With HSE06 ΔSCF on r²SCAN+rVV10 geometries, we obtain for an F atom (in C5HF6O2; bonded to C; one of 5 alike) of reacted hexafluoroacetylacetone (enol) (split into C5HF6O2 (on Y) and H (on O)) on C-type (bixbyite) Y₂O₃(111) without adsorbates (θ = 0.52 nm⁻²) (remark: its lab check passed, but had no case like this; other products may be lower) a binding energy Eb of the fluorine 1s level with respect to the vacuum level of the surface without adsorbates (calibrated to one measured line) of 694.23 eV.
With DFT-PBEsol, we obtain for the complex formed by a substitutional oxygen impurity at the sulfur site and a substitutional phosphorus impurity at the sulfur site (OS–PS) in molybdenite (molybdenum disulfide) in P6₃/mmc (2H polytype, at the measured lattice, charge -1, C3v symmetry, local vibrational mode: the highest of 3) a wave number within the harmonic approximation of 539 cm-1.
With ωB97X-D3(BJ), we obtain for the protolytic elimination of HCl from WOCl₃I + HI to form WOCl₂I₂ in the gas phase a new W–I bond length in the first product of 2.63 Å, a MBO(W–I) for the new bond in the first product of 1.11, a q_Hirshfeld(W) in product 1 of 0.58 e, a H-Cl distance (new bond, second product) of 1.28 Å and a Mayer bond order of the new H-Cl bond in the second product of 0.99.
Calculations on an O atom (of a hydroxyl; neighbours Ga at 1.91 Å (which has 4 O), Zn at 2.19 Å (4 O), In at 2.37 Å (6 O); H at 0.989 Å; 0.99 Å from the defect) at interstitial H (charge +1; as a hydroxyl; nearest metals Ga at 2.3 Å, Zn at 2.3 Å, Ga at 2.4 Å, Ga at 2.5 Å and In at 2.8 Å) in a-In–Ga–Zn–O with cation ratio In:Ga:Zn = 1:4:1 (1 eV broadening, energies calibrated against the measured ZnO peak) with r²SCAN with a full core hole (remark: such values missed their lab check; a learned potential made the glass) yield a X-ray absorption onset E_onset at the O K edge (0.25 Mb criterion) of 533.95 eV, an O K-edge absorption centroid position in the 528–548 eV window of 539.53 eV, a photon energy of the 1st of 3 absorption maxima at the oxygen K edge of 536.2 eV, an E_peak (O K-edge XAS, 2nd of 3 peaks) of 537.6 eV and an O K-edge XAS peak energy E_peak (3rd of 3) of 539.3 eV.
Calculations on the etch step Br2(g) → Br (held as an anion, near the surface but with no covalent bond to it) + Br (on the site's own Ge and its neighbour Ge), with the surface's Ge-Ge (the named bond) parted (the first reaction of Br2 near the Ge-Ge chain bond of (*Ge)(*GeH)2GeBr) on Ge(110), with one H on each top Ge atom (1.36 nm² cell) with r²SCAN+rVV10 (remark: this method missed its lab check on barriers; a lower path may exist; another bond may react more easily) yield a ΔE‡ relative to the adsorbed state of 0.77 eV, an ETS relative to the separated reactants of 0.38 eV, a reverse barrier of 0.21 eV and an effective barrier, defined as the largest rise from any state to a later state of 0.77 eV.
Calculations on the protolytic elimination of CH₄ from Al(CH₃)Cl₂ + HCl to form AlCl₃ in the gas phase with ωB97M-V//ωB97X-D3(BJ) (remark: this method missed its lab check on activation energies) yield a Δ‡H at 298 K (singlet PES, referenced to separated reactants) of 14.8 kJ mol⁻¹.
With PBE0-D3(BJ)/SMD//B3LYP-D4, we obtain for the aqueous hydrolysis of the Si-O bond of Si(OH)₃-OPO(OH)₂ (a cluster model of phosphosilicate glass) assisted by NH₃ (3 additional explicit H₂O, etchant at 1 mol L⁻¹, associative reaction path) (remark: this method missed its lab check; the change with temperature is unreliable) a log10 of the reaction rate per bond in 1/s from the Eyring equation at 80 °C with 1 M etchant of 5.1.
Calculations on N on C's site next to Si on C's site in C in Fd-3m (charge 0, spin 1/2, about Cs symmetry, nucleus: N with 2 C at 1.44 Å and 1 Si at 1.65 Å, part of the defect, 2.04 Å from the atom with the most spin) with DFT-HSE06 yield a principal component of A(¹⁴N) with the smallest absolute value of 81.4 MHz, a ¹⁴N principal hyperfine coupling constant (middle by magnitude) of 81.6 MHz, a largest-magnitude principal value of the ¹⁴N hyperfine tensor of 112 MHz and a core polarisation term of the ¹⁴N isotropic HFCC of -8.87 MHz.